Q: What does r2SCAN+D3(BJ) give for CN (010) [Pnnm] (13.2 Å thin film) (remark: doubtful: it includes the strain energy of another functional's geometry)?
A: The surface energy γ is 2.46 J/m².